Simulation summary

We ran r2SCAN on neutral hydrogen in an interstitial position (H_i) in orthorhombic V4C3 (Cmmm, orthorhombic) (periodic cell with 28 atoms) and found that its largest atomic shift in the host crystal is 0.024 Å. We ran r2SCAN on a neutral O interstitial in Cd2SnSi2O8 (C2/m) (26-atom cell) and found that its largest atomic shift in the host crystal is 1.793 Å. We ran r2SCAN on the neutral nitrogen vacancy (V_N) in tetragonal GaPdLaN (P4/nmm, tetragonal) (periodic cell with 32 atoms) and found that its largest atomic shift in the host crystal is 0.211 Å. When neutral hydrogen in an interstitial position (H_i) in orthorhombic Sn7CdO8 (Pmm2, orthorhombic) (periodic cell with 32 atoms) is calculated with r2SCAN+rVV10, the largest atomic shift in the host crystal is 0.095 Å. When neutral carbon in an interstitial position (C_i) in monoclinic In6AuPd5 (P2/m, monoclinic) (periodic cell with 24 atoms) is calculated with r2SCAN, the largest atomic shift in the host crystal is 0.504 Å. When a neutral niobium interstitial (Nb_i) in hexagonal SnNb3S6 (P6_322, hexagonal) (periodic cell with 40 atoms) is calculated with r2SCAN, the largest atomic shift in the host crystal is 0.228 Å. We ran r2SCAN on a neutral vanadium interstitial in trigonal VSiC2 (P3m1, trigonal) (periodic cell with 48 atoms) and found that its largest atomic shift in the host crystal is 1.309 Å. When the neutral oxygen vacancy (V_O) (2-fold site) in rhombohedral Cu3P2O8 (R3, rhombohedral) (periodic cell with 26 atoms) is calculated with r2SCAN (remark: not the ground state), the largest atomic shift in the host crystal is 0.589 Å. When a neutral Si vacancy (site 3 of 3) in Si3CGe2 (Cm) (36-atom cell) is calculated with r2SCAN, the largest atomic shift in the host crystal is 0.366 Å. When neutral hydrogen in an interstitial position (H_i) in orthorhombic Ni2PO5 (Fddd, orthorhombic) (periodic cell with 32 atoms) is calculated with PBEsol, the largest atomic shift in the host crystal is 0.492 Å. We ran PBEsol on a neutral O interstitial in MgCdSTe (P3m1) (36-atom cell) and found that its largest atomic shift in the host crystal is 0.706 Å. When the neutral oxygen vacancy (V_O) (site 2 of 3) in triclinic RuLaBa2O6 (P-1, triclinic) (periodic cell with 30 atoms) is calculated with r2SCAN (remark: not the ground state), the largest atomic shift in the host crystal is 0.951 Å. We ran r2SCAN+rVV10 on neutral xenon in an interstitial position (Xe_i) in hexagonal ordered W0.25Mo0.75Se1.5Te0.5 (P-6m2, hexagonal) (periodic cell with 36 atoms) and found that its largest atomic shift in the host crystal is 1.812 Å. When a neutral O interstitial in Mg14YSc (P4/mmm) (64-atom cell) is calculated with r2SCAN, the largest atomic shift in the host crystal is 0.261 Å. We ran r2SCAN on a neutral selenium interstitial (Se_i) in tetragonal ordered CdS0.2Se0.8 (I-4, tetragonal) (periodic cell with 30 atoms) and found that its largest atomic shift in the host crystal is 1.226 Å. We ran r2SCAN on a neutral tin interstitial (Sn_i) in hexagonal Sn3Zr5S (P6_3/mcm, hexagonal) (periodic cell with 36 atoms) and found that its largest atomic shift in the host crystal is 2.356 Å. We ran r2SCAN on a neutral calcium interstitial (Ca_i) in orthorhombic Ca5Si2Bi (Fmmm, orthorhombic) (periodic cell with 32 atoms) and found that its largest atomic shift in the host crystal is 0.595 Å. We ran r2SCAN on a neutral gallium interstitial (Ga_i) in trigonal Ga2PdPt3Y2 (P3m1, trigonal) (periodic cell with 32 atoms) and found that its largest atomic shift in the host crystal is 0.591 Å. When neutral hydrogen in an interstitial position (H_i) in monoclinic Mn2TaS6 (C2/m, monoclinic) (periodic cell with 27 atoms) is calculated with r2SCAN+rVV10, the largest atomic shift in the host crystal is 0.369 Å. When a neutral O interstitial in Cs2PbPdCl6 (Fm-3m) (40-atom cell) is calculated with r2SCAN, the largest atomic shift in the host crystal is 0.565 Å. We ran r2SCAN+D3(BJ) on a neutral selenium interstitial (Se_i) in trigonal PtSSe (P3m1, trigonal) (periodic cell with 36 atoms) and found that its largest atomic shift in the host crystal is 1.383 Å. We ran r2SCAN on the neutral oxygen vacancy (V_O) in hexagonal CdBaOPo (P6_3mc, hexagonal) (periodic cell with 32 atoms) and found that its largest atomic shift in the host crystal is 0.626 Å. We ran r2SCAN on neutral oxygen in an interstitial position (O_i) in tetragonal ordered CuIn1.5Ga0.5 (P-4m2, tetragonal) (periodic cell with 24 atoms) and found that its largest atomic shift in the host crystal is 0.432 Å. We ran r2SCAN on the neutral aluminum vacancy (V_Al) (site 2 of 4) in trigonal Al8Zr3Y (P3m1, trigonal) (periodic cell with 36 atoms) and found that its largest atomic shift in the host crystal is 0.101 Å.